First-principles data

Task: estimate the r²SCAN result for diffusion of the interstitial B along the (211) twin boundary in θ-CuAl2 (remark: not checked against measurements).
Answer: segregation energy relative to the same defect in bulk CuAl2 (negative = favourable) -0.62 eV